Formula & Space group & Case & Functional & Remark & Mean transverse normal strain [%] \\
\hline
Mg$_6$ZnO$_7$ & No. 166 & uniaxial strain ∥ [0001]: -1.6% & DFT-PBE & - & 0.288 \\
NiAgCu$_4$Al$_2$ & No. 160 & uniaxial strain ∥ [11$\bar{2}$0]: -0.8% & DFT-PBEsol & - & 0.411 \\
Ta$_3$TiVC$_5$ & No. 107 & uniaxial strain ∥ [001]: +0.75% & DFT-PBE & - & -0.112 \\
Ruddlesden–Popper Sr$_3$V$_2$O$_7$ & - & uniaxial strain ∥ [001]: +2% & DFT-PBEsol & - & -0.438 \\
Pt$_6$PbSb & No. 123 & uniaxial strain ∥ [110]: -0.75% & DFT-PBE & - & 0.303 \\
SrPbTi$_2$O$_6$ & No. 121 & uniaxial strain ∥ [001]: +1% & DFT-PBE & - & -0.312 \\
HfZrTiN3 & P3m1 & +1% uniaxial strain along [0001] & DFT-PBEsol & - & -0.304 \\
hexagonal La$_2$O$_2$S & No. 164 & uniaxial strain ∥ [0001]: -1.2% & DFT-PBEsol & - & 0.350 \\
SnSiGe2 & P3m1 & +1.2% uniaxial strain along [11-20] & DFT-PBE & - & -0.238 \\
ordered MoSe$_{0.25}$Te$_{1.75}$ & No. 156 & uniaxial strain ∥ [1$\bar{1}$00]: +0.5% & rev-vdW-DF2 & - & -0.113 \\
YScAlN$_3$ & No. 156 & uniaxial strain ∥ [1$\bar{1}$00]: -0.8% & DFT-PBE & - & 0.222 \\
Ba$_3$TaTi$_2$O$_9$ & No. 123 & uniaxial strain ∥ [110]: +1.5% & DFT-PBE & - & -0.383 \\
Ge2SbGaTe5 & P3m1 & +2.4% uniaxial strain along [0001] & rev-vdW-DF2 & - & -0.596 \\
HfZrCN & No. 156 & uniaxial strain ∥ [1$\bar{1}$00]: +1.2% & DFT-r2SCAN & - & -0.242 \\
trigonal ordered GaTe$_{0.25}$Se$_{0.25}$S$_{0.5}$ & P3m1 & +1% strain applied along the [1-100] axis & PBE+D3(BJ) & - & -0.244 \\
Gd$_2$O$_2$Se & No. 164 & uniaxial strain ∥ [0001]: -0.75% & DFT-PBEsol & - & 0.212 \\
wurtzite AlN & - & uniaxial strain ∥ [11$\bar{2}$0]: +3.6% & DFT-PBE & - & -0.921 \\
β-Ge$_3$N$_4$ & - & uniaxial strain ∥ [0001]: -1.6% & DFT-PBE & - & 0.318 \\
AuIn$_2$ & No. 160 & uniaxial strain ∥ [0001]: -1.5% & DFT-PBE & - & 0.939 \\
NaLaMn2O6 & P4/mmm & +0.8% uniaxial strain along [110] & DFT-PBEsol & not the ground state & -0.212 \\
InSe & I4/mcm & -1% uniaxial strain along [001] & DFT-r2SCAN & - & 0.274 \\
In$_3$GaSe$_3$S & No. 156 & uniaxial strain ∥ [11$\bar{2}$0]: +0.8% & PBE+D3(BJ) & - & -0.224 \\
Mg$_4$SnSiO$_8$ & No. 156 & uniaxial strain ∥ [0001]: +1.5% & DFT-PBEsol & - & -0.384 \\
ordered Hf$_{0.5}$Zr$_{0.5}$N & No. 187 & uniaxial strain ∥ [0001]: -1% & DFT-r2SCAN & - & 0.183 \\